First-principles data

DD-RSH-CAM run on Al₂SbAs in P4̄m2, Sr(Al), an ordered alloy (remark: spin-orbit coupling matters here, and is left out; this method missed its lab check) finished: (0/+1) level relative to the valence band maximum = 0.23 eV, donor ionization energy (0/+1) = 1.20 eV, acceptor ionization energy (−1/0) = 0.48 eV, (−1/0) level's depth below the conduction band minimum = 0.94 eV
r²SCAN run on zinc-blende GaP in F-43m, Cd on Ga's site next to a vacancy of P, in its lowest form at each charge (remark: not checked against measurements) finished: acceptor ionization energy (−1/0) = 1.22 eV, dε(0/-1)/dP, referenced to the VBM = -14 meV/GPa, rate of change with pressure of EC − ET for the (0/-1) level = -5 meV/GPa
r²SCAN run on alpha-quartz SiO2 in P3221, Al on Si's site next to F on O's site, in its lowest form at each charge (remark: the pair may not be bound; its two charges lie on unlike sites or axes; not checked against measurements) finished: (−2/0) level relative to the valence band maximum = 5.84 eV, dε(0/-2)/dP, referenced to the VBM = 7 meV/GPa, rate of change with pressure of EC − ET for the (0/-2) level = 86 meV/GPa
rev-vdW-DF2 run on Ni adatom on freestanding monolayer 1T-SnSe₂ (remark: the adatom has sunk in, nearly as a split interstitial; such values missed their lab check) finished: (0/+1) level relative to the valence band maximum = 0.11 eV, donor ionization energy (0/+1) = 0.61 eV, position of the +1/0 defect transition level relative to E_vac = -6.07 eV